DFT results

r2SCAN+U gives tungsten pentoxide (space group #32) (temperature: 300) (remark: without scattering by spins) a lattice thermal conductivity along the most conductive direction at room temperature (BTE, r2SCAN+U) of 14.98 W/mK, an average lattice thermal conductivity of the isotopically pure crystal at room temperature (BTE, r2SCAN+U) of 13.13 W/mK, a lattice thermal conductivity along the a axis at room temperature from the Boltzmann transport equation with r2SCAN+U of 12.31 W/mK, a b-axis κ_L at room temperature from the phonon BTE with r2SCAN+U of 11.92 W/mK and a c-axis lattice thermal conductivity at room temperature from the Boltzmann transport equation with r2SCAN+U of 14.98 W/mK.